DFT results

compound	symmetry	theory	enthalpy of mixing ΔH_mix from the F-43m end members ZnO and MgO [meV/atom]
Mg1 O2 Zn1	P-4m2	rigid-ion Morse (force field)	-0.207